Computed values

Within PBE, CeFeNiSi (space group Cmcm) (remark: doubtful) is found to have a density of states within about 0.2 eV of the Fermi level of 1.363 states/eV per atom and a spin polarisation near the Fermi level of 35.81 %.

Within PBE, AgCuIn4 intermetallic (space group I422, No. 97) is found to have a density of states within about 0.2 eV of the Fermi level of 0.412 states/eV per atom.

The (100) facet of MnP-type PtGe (space group Pnma, No. 62) (8.6 Å film) was studied in PBE (remark: doubtful), where its density of states within about 0.2 eV of the Fermi level equals 0.412 states/eV per atom.

The (10-10) facet of PdSe (palladium selenide) (space group P6_3/mmc, No. 194) (6.6 Å film) was studied in LDA, where its density of states within about 0.2 eV of the Fermi level equals 0.497 states/eV per atom.